First-principles data

ordered PbZr$_{0.5}$Ti$_{0.5}$O$_{3}$ [Imm2] was studied in DFT-LDA (remark: doubtful: the cell's symmetry or starting geometry may have kept it from a lower structure), where its hole mass (harmonic mean over directions) equals 0.512 m_e.